orthorhombic Al5Co6Ga (space group Cmmm) was studied in SevenNet-0 (machine-learned potential), where its lowest optical phonon at the zone centre (negative if imaginary) equals 101.3 cm⁻¹.
Within r2SCAN meta-GGA, monoclinic Cd2HgS4Zn (space group Pm) (Pm ordering, 62% unlike pairs) is found to have a lattice constant a of 6.678 Å, a lattice constant b of 4.063 Å, a lattice constant c of 7.085 Å, a density of 5.347 g/cm³ and a mean distance to the nearest neighbour of 2.446 Å.
Within WC, Ni4AuAl3 (space group P4/mmm) is found to have a density of states within about 0.2 eV of the Fermi level of 0.551 states/eV per atom.
monoclinic CdLi2S2Se2Si (space group C2) was studied in GGA-PBEsol, where its formation energy equals -0.9 eV/atom.